Simulation summary

DFT (PBEsol) gives β-BaZrF6 a calculated smallest direct gap of 6.614 eV.
rev-vdW-DF2 predicts that tetragonal IrPt (I41/amd, tetragonal) has a density of states N(E) averaged over approximately EF ± 0.2 eV of 1.218 states/eV per atom and a Fermi velocity averaged over the Fermi surface of 4.278 10⁵ m/s.